Relaxed structures from a DFT study of C on Al's site at the threading mixed (a+c) dislocation in AlN (P63mc)

They can include metastable forms and reference structures, such as a clean host or a free molecule. Learned potentials proposed many of the starting structures, and made any amorphous part.

The defect in the dipole's cell (Al335CN336, charge -1), relaxed in r2SCAN:
672
Lattice="18.421 -18.8895 1.8583 18.7425 18.8895 -2.6399 0 0 9.9566" pbc="T T T"
N 21.321 8.981 -1.517
N 16.709 11.74 -1.471
N 22.896 11.654 -1.543
Al 27.541 7.197 -1.4
N 19.832 11.697 -1.425
N 15.298 14.498 -1.371
Al 25.956 9.84 -1.263
N 18.46 14.419 -1.255
N 21.55 14.376 -1.285
Al 24.46 7.204 -1.056
Al 13.501 9.946 -1.141
Al 26.124 4.58 -1.009
Al 15.117 7.206 -0.99
Al 22.885 9.87 -0.992
Al 24.465 12.515 -1.019
N 20.378 17.097 -0.988
N 17.293 17.154 -0.982
Al 18.269 7.214 -0.874
Al 21.383 7.2 -0.895
Al 16.659 9.921 -0.937
Al 19.793 9.895 -0.886
Al 15.14 12.657 -0.935
Al 16.845 4.516 -0.786
Al 19.976 4.518 -0.752
Al 23.068 4.517 -0.818
Al 18.299 12.603 -0.797
Al 21.406 12.569 -0.823
Al 34.471 1.013 -0.677
Al 27.918 2.024 -0.723
Al 31.398 1.303 -0.617
Al 18.693 1.819 -0.562
Al 21.785 1.818 -0.577
Al 24.87 1.848 -0.637
N 31.824 4.779 -0.586
Al 16.942 15.338 -0.613
Al 20.058 15.285 -0.586
Al 29.587 -0.466 -0.486
Al 23.603 -0.879 -0.355
Al 26.678 -0.798 -0.353
Al 18.887 18.014 -0.295
Al 33.259 3.771 -0.211
Al 25.468 -3.561 -0.083
Al 9.438 0.452 -0.07
N 30.383 -4.288 -0.003
Al 6.544 0.777 0.049
Al 3.483 0.869 0.048
N 7.09 4.414 -0.019
Al 28.658 -3.439 0.143
Al 27.198 -6.237 0.205
Al 13.182 -3.683 0.233
N 8.836 7.101 0.309
Al 5.417 3.538 0.378
N 10.374 4.271 0.486
N 29.044 4.569 0.506
N 27.457 7.233 0.483
N 10.41 9.918 0.471
Al 30.359 -6.122 0.562
N 8.715 -4.675 0.63
Al 8.614 3.433 0.6
N 25.907 9.875 0.622
Al 11.772 -6.378 0.702
Al 7.191 6.208 0.7
N 11.968 7.116 0.663
N 7.177 -7.288 0.795
N 24.433 7.205 0.832
N 13.524 9.944 0.776
N 32.632 -1.601 0.912
N 26.064 4.558 0.871
Al 29.057 6.429 0.897
N 15.132 7.192 0.923
N 22.859 9.885 0.901
N 24.415 12.556 0.869
Al 10.272 -9.033 0.974
Al 10.271 -3.889 0.994
N 13.684 4.412 0.974
Al 10.363 6.125 1.049
N 18.278 7.207 1.03
N 21.378 7.198 1.001
Al 27.484 8.998 1.042
N 16.669 9.921 0.971
N 19.786 9.902 1.014
N 15.159 12.665 0.975
Al 32.23 -3.41 1.099
N 27.914 1.909 1.149
N 16.864 4.495 1.122
N 19.986 4.505 1.149
N 23.059 4.505 1.076
N 18.288 12.617 1.106
N 21.375 12.593 1.073
Al 8.749 -6.425 1.202
N 5.818 -4.581 1.165
N 34.51 1.036 1.225
Al 11.94 8.975 1.207
N 31.476 1.301 1.272
N 12.505 1.612 1.336
N 15.614 1.764 1.325
N 18.712 1.801 1.34
N 21.801 1.801 1.324
N 24.882 1.82 1.267
C 30.158 4.49 1.307
Al 26.005 6.34 1.343
N 20.013 15.316 1.316
N 16.907 15.353 1.292
N 29.54 -0.517 1.379
Al 27.576 3.666 1.444
Al 13.56 6.26 1.428
Al 24.419 8.981 1.385
Al 13.519 11.787 1.37
N 7.791 -1.972 1.496
N 23.614 -0.903 1.545
N 26.666 -0.855 1.541
Al 12.166 3.44 1.549
Al 15.08 9.024 1.469
Al 22.913 11.65 1.544
N 4.718 -1.839 1.598
N 11.325 -1.326 1.636
N 14.36 -0.993 1.64
N 17.448 -0.917 1.579
N 20.534 -0.908 1.55
Al 34.245 -0.79 1.583
Al 16.722 6.315 1.609
Al 19.85 6.311 1.65
Al 22.943 6.303 1.566
Al 18.227 9.013 1.591
Al 21.34 8.988 1.565
Al 16.694 11.726 1.598
N 18.847 18.05 1.604
N 22.311 -14.389 1.697
N 19.184 -14.341 1.695
Al 7.379 -3.754 1.725
Al 15.33 3.584 1.728
Al 24.626 3.63 1.68
N 33.296 3.814 1.67
Al 19.829 11.687 1.653
Al 15.26 14.454 1.69
N 16.112 -14.275 1.818
N 19.252 -3.613 1.763
N 22.353 -3.62 1.752
N 25.485 -3.6 1.825
Al 31.296 -0.512 1.773
N 9.412 0.482 1.793
Al 18.462 3.614 1.791
Al 21.562 3.61 1.775
Al 18.435 14.394 1.818
Al 21.536 14.355 1.797
Al 18.823 -17.972 1.919
N 20.922 -11.687 1.855
N 24.076 -11.736 1.927
N 17.818 -11.643 1.933
N 19.428 -8.991 1.945
N 22.549 -9.021 1.934
N 20.944 -6.318 1.88
N 24.07 -6.323 1.929
N 16.181 -3.631 1.866
N 6.555 0.815 1.939
N 3.506 0.895 1.947
Al 26.491 0.969 1.922
Al 29.647 1.55 1.921
N 17.847 -6.305 1.956
Al 4.386 -3.648 1.976
N 28.677 -3.469 2.045
Al 14.133 0.836 2.017
Al 17.207 0.899 2.003
Al 20.295 0.906 1.994
Al 23.387 0.914 1.967
Al 33.039 2.011 1.962
N 16.338 -8.974 2.107
N 25.697 -9.026 2.065
N 27.224 -6.258 2.116
N 13.156 -3.753 2.1
Al 17.269 17.122 2.089
Al 20.35 17.073 2.087
Al 17.613 -15.251 2.248
Al 20.707 -15.295 2.19
N 14.722 -11.598 2.182
N 14.781 -6.334 2.175
Al 19.028 -1.803 2.221
Al 22.113 -1.802 2.205
Al 25.204 -1.772 2.227
Al 28.312 -1.611 2.23
Al 11.172 0.523 2.181
Al 15.956 -1.823 2.288
Al 9.49 -1.498 2.334
Al 6.337 -1.021 2.274
Al 3.23 -0.925 2.323
N 5.442 3.572 2.286
N 30.152 3.573 2.305
Al 19.351 -12.583 2.419
Al 22.463 -12.617 2.412
N 13.262 -8.956 2.424
Al 20.823 -4.508 2.387
Al 23.945 -4.5 2.419
Al 12.905 -1.965 2.397
Al 20.978 -9.905 2.5
Al 19.407 -7.202 2.519
Al 22.511 -7.213 2.5
N 30.409 -6.136 2.484
Al 17.748 -4.506 2.455
N 8.626 3.435 2.489
Al 31.782 4.634 2.501
Al 16.271 -12.536 2.567
N 11.701 -11.564 2.638
Al 17.89 -9.883 2.592
Al 24.105 -9.929 2.556
Al 25.655 -7.192 2.614
N 11.714 -6.333 2.581
Al 27.128 -4.405 2.574
Al 8.186 1.591 2.647
Al 5.102 1.742 2.646
Al 2.017 1.803 2.637
N 7.222 6.226 2.609
Al 16.345 -7.204 2.679
Al 14.724 -4.549 2.65
Al 14.827 -9.865 2.841
Al 27.248 -9.944 2.759
N 10.144 -3.654 2.763
N 28.95 6.372 2.777
N 10.202 -8.985 2.852
Al 28.804 -7.116 2.877
N 27.427 8.981 2.931
Al 13.224 -12.548 2.987
Al 13.299 -7.203 2.998
N 32.169 -3.45 2.976
Al 7.09 4.375 3.043
N 10.42 6.126 2.972
N 8.688 -6.359 3.08
Al 11.705 -4.549 3.099
Al 30.425 -4.292 3.08
N 11.975 8.961 3.124
Al 11.794 -9.842 3.246
N 25.941 6.31 3.236
N 27.47 3.649 3.298
N 13.588 6.244 3.339
N 24.377 8.967 3.275
N 13.546 11.791 3.288
Al 10.264 -7.245 3.447
N 12.147 3.451 3.441
Al 8.806 7.09 3.369
N 15.097 9.02 3.38
N 22.894 11.656 3.435
N 34.214 -0.767 3.478
Al 28.967 4.658 3.486
N 16.717 6.301 3.515
N 22.897 6.281 3.462
N 18.225 9.011 3.495
N 21.318 8.982 3.462
Al 10.382 9.916 3.533
N 16.708 11.741 3.507
N 7.28 -3.666 3.592
N 31.272 -0.562 3.645
N 15.307 3.563 3.635
N 24.549 3.591 3.576
Al 10.424 4.3 3.573
N 19.824 6.294 3.551
Al 27.494 7.249 3.607
N 19.831 11.697 3.553
N 15.298 14.499 3.607
Al 8.834 -4.624 3.748
N 18.426 3.589 3.695
N 21.509 3.579 3.675
Al 11.951 7.129 3.723
Al 25.944 9.856 3.718
N 18.46 14.419 3.723
N 21.55 14.376 3.693
N 18.851 -17.946 3.821
N 26.447 0.943 3.828
N 33.033 2.039 3.844
Al 13.501 9.947 3.837
Al 7.224 -7.263 3.89
N 4.322 -3.604 3.868
N 14.107 0.802 3.913
N 17.171 0.867 3.903
N 20.251 0.873 3.896
N 23.338 0.876 3.868
N 29.587 1.399 3.854
Al 24.443 7.209 3.921
Al 32.625 -1.662 3.977
Al 13.661 4.455 4.035
Al 26.053 4.578 4.003
Al 15.116 7.206 3.988
Al 16.658 9.922 4.042
Al 22.88 9.873 3.987
Al 24.461 12.521 3.96
Al 15.139 12.658 4.044
N 20.379 17.097 3.99
N 17.295 17.151 3.993
N 20.729 -15.267 4.093
N 17.63 -15.219 4.146
N 18.987 -1.833 4.12
N 22.075 -1.834 4.106
N 25.171 -1.806 4.128
N 28.264 -1.673 4.126
N 11.155 0.555 4.057
Al 18.267 7.215 4.105
Al 21.376 7.202 4.084
Al 19.79 9.896 4.092
N 15.914 -1.859 4.185
N 9.43 -1.384 4.238
N 6.281 -0.967 4.177
N 3.18 -0.882 4.224
Al 16.842 4.516 4.193
Al 19.966 4.519 4.228
Al 23.039 4.52 4.168
Al 18.298 12.603 4.181
Al 21.404 12.571 4.155
N 19.365 -12.559 4.316
N 22.481 -12.594 4.315
Al 5.831 -4.601 4.261
N 17.707 -4.528 4.349
N 20.795 -4.528 4.287
N 23.929 -4.52 4.327
N 12.885 -2.019 4.276
Al 34.488 0.987 4.301
Al 31.453 1.195 4.311
Al 24.862 1.845 4.34
Al 27.904 2.032 4.273
N 20.979 -9.893 4.4
N 19.386 -7.205 4.416
N 22.504 -7.218 4.404
Al 12.506 1.676 4.406
Al 15.598 1.794 4.399
Al 18.692 1.819 4.416
Al 21.782 1.817 4.4
N 31.766 4.654 4.449
Al 16.944 15.338 4.366
Al 20.058 15.285 4.393
Al 17.36 -17.033 4.534
N 16.291 -12.497 4.456
N 17.88 -9.866 4.485
N 24.118 -9.923 4.465
N 25.665 -7.205 4.527
N 14.663 -4.58 4.535
N 27.124 -4.439 4.491
Al 29.577 -0.461 4.501
N 8.138 1.654 4.539
N 1.98 1.843 4.537
N 5.065 1.788 4.546
N 16.309 -7.203 4.568
Al 7.738 -2.044 4.596
Al 20.516 -0.89 4.628
Al 23.599 -0.881 4.625
Al 26.67 -0.808 4.628
N 27.276 -9.955 4.676
N 14.807 -9.833 4.728
Al 4.686 -1.87 4.675
Al 11.293 -1.211 4.731
Al 14.346 -0.952 4.716
Al 17.433 -0.894 4.657
Al 33.346 3.723 4.714
Al 18.888 18.012 4.684
Al 19.212 -14.371 4.773
Al 22.327 -14.417 4.769
N 28.834 -7.138 4.796
Al 19.241 -3.596 4.841
Al 22.336 -3.601 4.825
Al 16.144 -14.298 4.889
N 13.268 -12.422 4.877
Al 20.936 -11.701 4.932
N 13.241 -7.223 4.882
Al 25.465 -3.564 4.897
Al 9.438 0.452 4.908
Al 17.856 -11.662 5.014
Al 24.069 -11.748 4.995
Al 19.44 -8.991 5.026
Al 22.544 -9.018 5.008
Al 17.855 -6.293 5.039
Al 20.938 -6.306 4.957
Al 24.054 -6.306 5.002
N 11.62 -4.626 4.967
N 30.382 -4.288 4.972
Al 16.181 -3.606 4.951
Al 6.545 0.777 5.027
Al 3.485 0.868 5.027
N 7.091 4.414 4.959
N 11.734 -9.851 5.125
Al 25.677 -9.024 5.132
Al 28.658 -3.441 5.119
Al 16.372 -8.97 5.193
Al 27.198 -6.237 5.183
Al 13.182 -3.68 5.211
Al 14.832 -11.608 5.283
N 10.203 -7.27 5.327
Al 14.805 -6.318 5.269
N 28.952 4.673 5.302
N 8.837 7.101 5.287
Al 5.419 3.538 5.356
N 10.41 9.919 5.449
Al 13.315 -8.979 5.519
Al 30.359 -6.121 5.54
N 10.374 4.271 5.464
N 27.456 7.253 5.487
N 8.714 -4.665 5.609
Al 8.614 3.433 5.578
Al 30.519 3.84 5.554
N 11.969 7.117 5.642
N 25.906 9.879 5.604
Al 11.793 -11.6 5.731
Al 11.769 -6.37 5.68
Al 7.192 6.208 5.678
N 7.173 -7.278 5.773
N 24.427 7.208 5.807
N 13.524 9.945 5.755
N 24.415 12.558 5.848
N 32.637 -1.601 5.885
N 26.085 4.554 5.883
Al 29.046 6.406 5.894
N 15.132 7.192 5.902
N 16.669 9.923 5.949
N 22.858 9.886 5.879
Al 10.259 -9.013 5.953
Al 10.27 -3.879 5.975
N 13.684 4.412 5.952
Al 10.363 6.125 6.028
N 18.278 7.207 6.009
N 21.377 7.198 5.98
Al 27.485 9.01 6.034
N 19.785 9.903 5.992
N 15.158 12.669 5.954
N 5.816 -4.577 6.143
Al 32.232 -3.409 6.083
N 16.864 4.495 6.101
N 19.987 4.505 6.128
N 23.061 4.506 6.06
N 18.288 12.619 6.084
N 21.375 12.594 6.052
Al 8.744 -6.414 6.181
N 34.511 1.026 6.205
N 31.486 1.311 6.186
N 24.885 1.821 6.236
N 27.953 1.987 6.153
Al 11.941 8.976 6.185
N 12.505 1.612 6.314
N 15.614 1.763 6.303
N 18.713 1.801 6.318
N 21.804 1.801 6.301
Al 25.999 6.348 6.324
Al 13.519 11.788 6.348
N 20.013 15.317 6.294
N 16.906 15.359 6.271
N 17.326 -16.995 6.432
N 29.551 -0.509 6.361
Al 13.56 6.26 6.406
Al 15.08 9.025 6.447
Al 24.418 8.983 6.364
N 7.79 -1.969 6.476
N 20.535 -0.908 6.529
N 23.616 -0.901 6.524
N 26.677 -0.836 6.518
Al 12.167 3.439 6.528
Al 27.69 3.781 6.478
Al 22.943 6.305 6.548
Al 21.339 8.989 6.544
Al 22.912 11.651 6.523
N 4.718 -1.838 6.577
N 11.324 -1.328 6.615
N 14.359 -0.994 6.619
N 17.448 -0.917 6.558
Al 34.251 -0.796 6.568
N 33.371 3.786 6.59
Al 16.722 6.316 6.588
Al 19.85 6.311 6.629
Al 18.227 9.013 6.57
Al 16.693 11.728 6.576
Al 19.828 11.688 6.632
N 18.848 18.051 6.583
N 22.314 -14.388 6.674
N 19.191 -14.339 6.67
Al 7.377 -3.75 6.705
N 19.253 -3.613 6.741
N 22.354 -3.619 6.73
Al 15.33 3.583 6.707
Al 24.639 3.629 6.656
Al 15.258 14.461 6.67
N 16.127 -14.263 6.774
N 20.927 -11.686 6.833
N 16.181 -3.632 6.845
N 25.488 -3.591 6.804
Al 31.312 -0.514 6.754
N 9.413 0.484 6.771
Al 18.463 3.614 6.77
Al 21.566 3.61 6.755
Al 18.434 14.396 6.796
Al 21.535 14.356 6.776
Al 18.828 -17.976 6.898
N 24.078 -11.735 6.906
N 17.829 -11.644 6.909
N 19.431 -8.99 6.923
N 22.551 -9.019 6.912
N 17.848 -6.305 6.935
N 20.945 -6.317 6.858
N 24.072 -6.32 6.907
N 6.555 0.816 6.918
N 3.507 0.895 6.925
Al 23.394 0.917 6.946
Al 26.507 1.001 6.887
Al 29.664 1.495 6.936
N 25.698 -9.024 7.044
Al 4.384 -3.646 6.954
N 28.678 -3.465 7.019
Al 14.133 0.835 6.996
Al 17.207 0.898 6.981
Al 20.297 0.906 6.972
Al 33.041 2.009 6.953
N 16.344 -8.974 7.084
N 27.224 -6.255 7.094
N 13.157 -3.755 7.079
Al 17.27 17.129 7.071
Al 20.35 17.074 7.066
Al 17.627 -15.251 7.217
Al 20.711 -15.295 7.167
N 14.773 -11.599 7.166
N 14.783 -6.337 7.154
Al 19.029 -1.802 7.199
Al 22.116 -1.8 7.183
Al 25.212 -1.759 7.204
Al 28.315 -1.608 7.21
Al 11.173 0.523 7.159
Al 15.955 -1.823 7.267
Al 9.487 -1.49 7.312
Al 6.335 -1.019 7.253
Al 3.229 -0.925 7.301
N 5.444 3.573 7.264
N 30.429 3.584 7.314
Al 19.361 -12.583 7.397
Al 22.466 -12.617 7.39
N 13.268 -8.967 7.402
Al 17.748 -4.506 7.434
Al 20.824 -4.507 7.365
Al 23.948 -4.495 7.398
Al 12.904 -1.967 7.376
Al 20.981 -9.904 7.479
Al 24.106 -9.929 7.535
Al 19.408 -7.201 7.498
Al 22.512 -7.211 7.478
N 30.409 -6.134 7.462
N 8.627 3.435 7.468
Al 16.305 -12.543 7.562
N 11.704 -11.579 7.595
Al 17.896 -9.883 7.57
Al 25.655 -7.19 7.592
N 11.718 -6.338 7.558
Al 14.724 -4.551 7.629
Al 27.13 -4.402 7.552
Al 8.187 1.592 7.626
Al 5.102 1.742 7.624
Al 2.018 1.803 7.616
Al 31.961 4.604 7.596
N 7.222 6.226 7.588
Al 27.248 -9.944 7.737
Al 16.348 -7.205 7.658
N 10.146 -3.658 7.746
Al 14.839 -9.861 7.826
N 10.208 -8.99 7.832
N 29.016 6.282 7.778
Al 13.276 -12.501 7.871
Al 28.804 -7.114 7.856
N 27.444 8.957 7.915
Al 13.3 -7.21 7.975
N 32.165 -3.441 7.958
Al 7.091 4.375 8.022
N 10.42 6.126 7.951
N 8.691 -6.361 8.059
Al 11.707 -4.553 8.077
Al 30.427 -4.289 8.061
N 11.976 8.961 8.102
Al 11.796 -9.858 8.226
N 25.954 6.311 8.204
N 13.589 6.244 8.317
Al 8.806 7.09 8.347
N 24.382 8.962 8.253
N 13.546 11.79 8.266
Al 10.268 -7.248 8.425
N 12.148 3.451 8.42
N 27.653 3.722 8.36
N 22.908 6.28 8.442
N 15.098 9.019 8.358
N 34.219 -0.755 8.462
N 24.595 3.593 8.546
Al 29.358 4.526 8.549
N 16.719 6.301 8.493
N 19.828 6.294 8.529
N 18.226 9.01 8.473
Al 10.382 9.916 8.511
N 7.281 -3.666 8.571
N 31.297 -0.508 8.625
N 15.309 3.563 8.614
Al 10.424 4.3 8.551
Al 8.834 -4.626 8.725
N 18.431 3.59 8.674
N 21.525 3.581 8.654
Al 11.951 7.129 8.702
N 18.853 -17.95 8.799
N 4.321 -3.603 8.847
N 23.343 0.882 8.848
N 26.443 0.957 8.785
N 29.553 1.342 8.815
N 33.013 2.071 8.838
Al 7.224 -7.261 8.871
N 14.107 0.802 8.892
N 17.172 0.867 8.881
N 20.253 0.875 8.874
Al 32.627 -1.629 8.968
N 11.156 0.555 9.035
Al 13.662 4.455 9.013
N 20.735 -15.268 9.071
N 17.651 -15.223 9.115
N 18.988 -1.833 9.099
N 22.077 -1.832 9.084
N 25.176 -1.799 9.105
N 28.267 -1.68 9.104
Al 5.83 -4.599 9.24
N 15.914 -1.86 9.163
N 9.429 -1.382 9.215
N 6.28 -0.966 9.156
N 3.18 -0.881 9.202
N 19.365 -12.559 9.295
N 22.482 -12.593 9.294
N 17.706 -4.531 9.328
N 20.795 -4.527 9.266
N 23.93 -4.518 9.305
N 12.884 -2.02 9.255
N 16.294 -12.513 9.448
N 20.979 -9.893 9.379
N 24.118 -9.923 9.443
N 19.386 -7.206 9.394
N 22.505 -7.217 9.382
Al 12.506 1.676 9.384
Al 15.598 1.793 9.377
Al 17.362 -17.035 9.51
N 17.879 -9.87 9.462
N 16.306 -7.212 9.547
N 25.665 -7.204 9.506
N 14.663 -4.583 9.513
N 27.125 -4.439 9.47
N 8.138 1.654 9.517
N 1.978 1.843 9.515
N 5.064 1.788 9.524
Al 7.738 -2.043 9.574
Al 17.433 -0.894 9.635
Al 20.517 -0.89 9.606
Al 22.33 -14.417 9.748
N 13.239 -12.491 9.726
N 27.276 -9.955 9.654
N 14.802 -9.858 9.708
Al 4.686 -1.869 9.654
Al 11.292 -1.211 9.71
Al 14.345 -0.952 9.695
Al 19.22 -14.372 9.754
N 28.834 -7.137 9.774
Al 19.24 -3.597 9.82
Al 22.337 -3.6 9.803
Al 16.175 -14.316 9.885
Al 20.936 -11.701 9.911
N 13.242 -7.234 9.859
Al 20.937 -6.306 9.936
N 11.624 -4.634 9.946
Al 16.18 -3.608 9.929
Al 17.853 -11.663 10
Al 24.07 -11.747 9.974
Al 19.437 -8.993 10.004
Al 22.543 -9.017 9.986
Al 17.852 -6.297 10.018
Al 24.055 -6.304 9.979
N 11.747 -9.89 10.106
Al 25.677 -9.023 10.11
Al 14.794 -11.647 10.249
Al 16.366 -8.983 10.175
Al 14.803 -6.323 10.247
N 10.21 -7.286 10.305
Al 13.315 -8.991 10.498
Al 11.829 -11.653 10.718
N 17.323 -16.992 11.407
